First-principles data

* bare Mo(110) slab, reaction [C2H5O]* + Mo(cht)(CO)3 → [C2H5O]Mo(cht)(CO)2* + CO (Mo(cht)(CO)3 = tricarbonyl(cycloheptatriene)molybdenum) at a full inhibitor layer of ethanol (bound by EtOH → C2H5O* + ½ H2; 5.9 per nm²), less one molecule per cell,, in-plane cell area 1.54 nm², pressure of the gas 10 Pa: transition-state theory on optB88-vdW//r2SCAN+rVV10 (remark: not checked against measurements; from a constrained structure, not a true saddle; the reference layer relaxed to a lower form; the top may be a constrained point on the way into the layer; with estimated vibrations) log10 of the first-order rate constant for reaction of the adsorbed species, in s⁻¹, at 250 °C -2.9
* amorphous WO3 with 4.1 OH/nm² (model of the native oxide on W), reaction O-H* + MoO2Cl2 → O-MoO2Cl* + HCl at a full inhibitor layer of butanethiol (bound by BuSH + OH* → C4H9S* + H2O; 4.1 per nm²), less one molecule per cell,, in-plane cell area 1.46 nm², pressure of the gas 10 Pa: transition-state theory on HSE06-D3(BJ)//r2SCAN+rVV10 (remark: not checked against measurements; one patch of a glass that a learned potential made; with estimated vibrations) log10 of the first-order rate constant for reaction of the adsorbed species, in s⁻¹, at 400 °C 4.1